Simulation summary

- BaAuO2 in No. 194, N_O center, 1 out of 16: GGA-PBEsol substitution energy 3.70 eV
- In5Al3N8 in No. 6, O_N center (site 1 of 6), 1 out of 16: r2SCAN meta-GGA substitution energy -2.06 eV
- Hf5Rh4Zn in No. 123, Zr_Hf center (site 1 of 3), 1 out of 20: r2SCAN meta-GGA substitution energy 0.17 eV
- SiSTe in No. 2, Al_Si center, 1 out of 12: vdW-DF-cx (remark: doubtful: it includes the strain energy of another functional's geometry) substitution energy -0.54 eV
- A15 Nb3In, Ga_Nb center, 1 out of 24: r2SCAN meta-GGA (remark: doubtful) substitution energy -0.41 eV
- orthorhombic CdP2, Sn_P center (site 2 of 2), 1 out of 16: GGA-PBEsol substitution energy 1.26 eV
- Zr2BiAs in No. 194, Sb_Bi center, 1 out of 8: r2SCAN+SOC (remark: doubtful: it includes the strain energy of another functional's geometry) substitution energy -0.73 eV
- YB6 in No. 221, Br_B center, 1 out of 24: r2SCAN meta-GGA substitution energy 6.16 eV